Simulation summary

compound, space group, method, zero-frequency electronic refractive index, electronic part of the relative permittivity (εel), n at 589 nm, long-wavelength Δn, Δn(589 nm), Abbe number
F7GePu, P21, r2SCAN shifted to the HSE06 gap, 1.48, 2.20, 1.49, 0.018, 0.021, 62